{"compound": "chlorinated monoclinic HfO2(-111), with 9.2 Cl per nm²", "system": "top Hf atom (originally bonded to 4 O and 3 Cl) carrying 2 NMe3, 1.31 nm² cell", "method": "r2SCAN+rVV10", "remark": "a state may be metastable; includes the strain of a crowded layer", "atoms-in-molecules (AIM) Bader charge of Hf [e]": 2.51, "total Bader charge on the ligands [e]": 0.20, "outward shift of the Hf atom [Å]": 4.68, "shortest bond length between the Hf atom and the surface [Å]": 2.50, "number of remaining Hf–surface bonds": 1}
{"compound": "crystalline InGaZnO4 (R3m) at a substitutional Nb doping level of 1.4×10²¹/cm³ (In-site fraction 11.1%)", "system": "periodically doped crystal, Ga and Zn segregated by layer, neutral dopants in a Cs configuration, cell held at the pristine r2SCAN size and shape, no spin-orbit interaction", "method": "LAK on r2SCAN geometries", "remark": "the same calculation in HSE06 missed its lab check; another form is close in energy, and other methods may prefer it", "absorption-edge blueshift of the pristine host in the rigid-band approximation (RBA) at equivalent electron doping [eV]": 1.323, "electron effective mass from the plasma frequency (undoped host, rigid bands, same n) [mₑ]": 0.466, "rigid-band unscreened plasma energy of the pristine host at equal electron density [eV]": 2.01}
{"compound": "clean (110) surface of NiAl", "system": "surface Al atom (bonded to 6 Ni and 2 Al, and to O of the adsorbate; 0.2 Å above the adsorbate-free surface's top heavy atom; one of 2 alike) beside intact adsorbed MoO2Cl2, surface coverage 1.08 nm⁻²", "method": "r2SCAN ΔSCF on r2SCAN+rVV10 geometries", "remark": "its lab check passed, but had no case like this", "Al 2p3/2 binding energy shift relative to the substrate peak [eV]": 0.42, "initial-state contribution to the Al 2p3/2 core-level shift relative to the substrate peak [eV]": 0.40, "relaxation contribution to the Al 2p3/2 chemical shift with respect to the substrate peak [eV]": 0.02}
{"compound": "amorphous HfOF2", "system": "ligand transfer F* + AlCl(CH3)2 → CH3* + AlFCl(CH3), which hands CH3 to a top Hf atom (originally bonded to 6 F), 1.39 nm² surface cell", "method": "r2SCAN+rVV10", "remark": "not checked against measurements; one site of one small amorphous model", "adsorption energy of the unreacted molecule (negative = exothermic) [eV]": -2.01, "net reaction energy including product desorption, relative to the separated reactants [eV]": 0.40, "energy of reaction from the isolated reactants to the adsorbed products, without desorption [eV]": -2.18, "product desorption energy [eV]": 2.58}
{"compound": "ferroelectric LiO3Ta", "system": "H substituting for O (H_O), dopant-favourable growth limit, (Δμ_H, Δμ_O) = (-0.71, -4.41) eV with respect to the elements", "method": "r2SCAN with HSE06 band edges + a polaron self-interaction correction", "remark": "not checked against measurements", "defect formation energy at the valence band maximum (q = 0) [eV]": 1.83}
{"compound": "AlRu", "space_group": "Pm-3m, #221", "system": "Zn substituting for Ru (Zn_Ru), rich limits from the elemental reference phases or the onset of spontaneous vacancy formation, neglecting secondary compound phases", "method": "r2SCAN meta-GGA", "remark": "not checked against measurements", "Zn impurity formation energy in the Ru-rich limit, referenced to bulk Zn [eV]": 0.32, "Zn impurity formation energy in the Al-rich limit, referenced to bulk Zn [eV]": -1.11}
{"compound": "adsorbate-free Si(001)-2×1 with one Ga atom on the nearest crystallographically similar top site not bonded to the site", "system": "reaction SiH4(g) → SiH3* + H* (dissociative adsorption) at the two atoms of one dimer (bare Si and bare Si), 2.36 nm² surface cell", "method": "transition-state theory on RPBE//r2SCAN+rVV10", "remark": "r2SCAN+rVV10 missed its lab check on barriers", "base-10 logarithm of the per-site rate (s⁻¹, per free site) of barrier crossing from the gas at 1 Torr and 400 °C": -0.3, "base-10 logarithm of the per-site rate (s⁻¹, per free site) of barrier crossing from the gas at 1 Torr and 600 °C": 0.5, "base-10 logarithm of the per-site rate (s⁻¹, per free site) of barrier crossing from the gas at 1 Torr and 800 °C": 1.0, "base-10 logarithm of the per-site rate (s⁻¹, per free site) of barrier crossing from the gas at 1 Torr and 1000 °C": 1.4}
{"compound": "gaseous AcOH", "system": "name: acetic acid", "method": "binary-encounter-Bethe (BEB) theory on Hartree-Fock orbitals with an ωB97M-V threshold", "remark": "not checked against measurements", "total cross section for ionization by electron impact at 100 eV [Å²]": 7.21, "total cross section for ionization by electron impact at 200 eV [Å²]": 6.13, "total cross section for ionization by electron impact at 500 eV [Å²]": 3.80, "total cross section for ionization by electron impact at 1000 eV [Å²]": 2.35}
{"compound": "coherent epitaxial Ta film on Ti(0001)", "method": "r2SCAN+rVV10", "lower principal lattice-mismatch strain referenced to the film material's bcc (110) plane (positive in tension) [%]": -11.1, "ε_max, principal misfit strain referenced to the film's own bcc (110) (tensile positive) [%]": 8.9, "biaxial misfit strain relative to fcc (111) at equal atomic volume (tensile positive) [%]": -0.2}
{"compound": "amorphous InGaZnO4 of low density (5.53 g/cm³)", "system": "Zn atom (bonded to 3 O; 3.21 Å from the defect) at interstitial H (charge +1; as a hydroxyl; nearest metals Zn at 2.4 Å, Ga at 2.6 Å, Ga at 2.6 Å, In at 3.1 Å and Zn at 3.2 Å)", "method": "r2SCAN meta-GGA", "remark": "such values missed their lab check; a learned potential made the glass; the sign means little, as η is near 1", "zinc-67 quadrupolar coupling C_Q [MHz]": 47.8, "quadrupolar asymmetry parameter ηQ": 0.98}
{"compound": "Si(nPr)Cl3 adsorbed on bare Mo(110)", "system": "non-dissociative adsorption, θ = 0.89 nm⁻²", "method": "r2SCAN+rVV10", "remark": "this method missed its lab check; at best metastable, as a reacted form is lower in r2SCAN+rVV10", "ΔE_ads (negative means binding) [eV]": -1.02}
{"compound": "Ca-Ti co-doped h-BN-like AlN (4.17% Ca, 4.17% Ti of cation sites), constrained to be planar", "system": "fully relaxed, single Al44Ca2Ti2N48 SQS", "method": "r2SCAN+rVV10", "remark": "not checked against measurements", "energy above the wurtzite phase [meV per formula unit]": 195.1}
{"compound": "reaction Rh(acac)(CO)2(g) + 19/2 O3(g) → Rh(s) + 3 CO2(g) + 4 CO(g) + 19/2 O2(g) + 7/2 H2O(g)", "system": "acac: acetylacetonate", "method": "optB88-vdW//rev-vdW-DF2", "remark": "this method missed its lab check, putting depositions too far uphill", "ΔE_elec of reaction [eV]": -28.82, "free energy of reaction, ΔGr, at 200 °C and a partial pressure of 1 bar for each gas [eV]": -35.58, "free energy of reaction, ΔGr, at 300 °C and a partial pressure of 1 bar for each gas [eV]": -36.96, "free energy of reaction, ΔGr, at 400 °C and a partial pressure of 1 bar for each gas [eV]": -38.31}
{"compound": "clean Cu(100)", "system": "ordered monolayer of the phosphonic acid C8H19O3P (R-PO(OH)2 → RPO3* + H2, R = octyl), coverage 5.26 molecules nm⁻², 2 per surface cell", "method": "rev-vdW-DF2", "tail gauche bond count [per cell]": 0, "average number of bonds anchoring the adsorbate to the surface [per molecule]": 4.5, "mean molecule–substrate oxygen–copper bond distance [Å]": 2.02}
{"compound": "the reaction SiHBr3* → SiBr3* + H* on W(110)", "method": "RPBE//rev-vdW-DF2", "remark": "it probably has a faster way to split; the saddle is mainly another motion than the bond's breaking; the top lies below the separated reactants or products", "apparent activation energy relative to the gas-phase reactant [eV]": 0.22}
{"compound": "the reaction CF2C(O)O* → CFC(O)O* + F* on Ru(0001)", "method": "harmonic transition-state theory on RPBE//rev-vdW-DF2", "log10(kf/s⁻¹) at 200 °C": 7.5, "log10(kf/s⁻¹) at 300 °C": 8.4, "log10(kf/s⁻¹) at 400 °C": 9.1, "log10(k_rev/s⁻¹) at 300 °C, per site at unit coverages": 4.3}
{"compound": "(Ga, Ta) co-doped monoclinic Hf0.5Zr0.5O2 (P21/c) with 3.12% Ga and 3.12% Ta on the cation sites", "system": "fully relaxed, single Hf15Zr15GaTaO64 SQS", "method": "r2SCAN+rVV10", "mean net Bader charge of Ga [e]": 2.02, "mean net Bader charge of Hf [e]": 2.72, "mean net Bader charge of Zr [e]": 2.68, "mean net Bader charge of Ta [e]": 3.04, "mean net Bader charge of O [e]": -1.35}
{"compound": "hydroxylated (101) surface of α-cristobalite SiO2, 4.9 OH nm⁻², all single silanols", "system": "reaction O-Hf(NEtMe)3* + H2Se → O-Hf(NEtMe)2(SeH)* + HNEtMe (co-reactant's ligand exchange; following O-H* + Hf(NEtMe)4 → O-Hf(NEtMe)3* + HNEtMe; the grafted Hf is bonded to one O and one OH of the surface), 1.63 nm² surface cell", "method": "transition-state theory on rev-vdW-DF2//r2SCAN+rVV10", "remark": "r2SCAN+rVV10 missed its lab check on barriers; a lower path may exist", "base-10 logarithm of the rate constant (s⁻¹) at 300 °C, with the adsorbed state as the initial state": 7.2, "base-10 logarithm of the rate constant (s⁻¹) at 400 °C, with the adsorbed state as the initial state": 8.0}
{"compound": "Si-I", "system": "Sb substitutional (Sb_Si), chemical potentials referenced to the elemental phases", "method": "HSE06 hybrid DFT", "remark": "not checked against measurements", "midgap formation energy [eV]": 0.64, "most stable charge state with the Fermi level at midgap [e]": 1, "defect formation energy at the valence band maximum (q = +1) [eV]": 0.07}
{"compound": "clean α-Al2O3(0001) slab", "system": "C atom (bonded to 3 H and Si; one of 3 alike) of intact adsorbed SiMe3Cl, surface coverage 0.73 nm⁻²", "method": "r2SCAN ΔSCF on r2SCAN+rVV10 geometries", "remark": "its lab check passed, but had no case like this; at best metastable, as a reacted form is lower", "C 1s BE (vs. E_vac of the adsorbate-free surface, one-point calibration to experiment) [eV]": 289.76}
{"compound": "AlH(CH3)2 adsorbed on Al/Sc-terminated Al3Sc(111)", "method": "rev-vdW-DF2", "remark": "some starts fell apart, so it may be short-lived", "Al–H bond distance in the adsorbate [Å]": 1.98}
{"compound": "the reaction Mo(N(CH3)2)4* + H* → Mo(N(CH3)2)3* + HN(CH3)2* on Mo/N-terminated β-Mo2N(001)", "method": "RPBE//rev-vdW-DF2", "remark": "this method puts whole depositions too far uphill", "reaction energy for separately adsorbed reactants and products [eV]": -1.99}
{"compound": "amorphous In-Ga-Zn oxide (In:Ga:Zn = 2:1:3)", "system": "In atom (bonded to 5 O at 2.07 to 2.20 Å) (the higher in coupling of 2 such), defect-free, quenched sample 2", "method": "r2SCAN with semicore states", "remark": "such values missed their lab check, which had only other elements; a learned potential made the glass", "¹¹⁵In nuclear quadrupole coupling constant (C_Q) [MHz]": 200}
{"compound": "dissociative electron attachment to gas-phase TaF3(OH) forming OH⁻ and TaF3", "method": "CCSD(T)//ωB97X-D3(BJ)", "remark": "not checked against measurements", "thermochemical reaction threshold ΔE(0 K) [eV]": 2.86}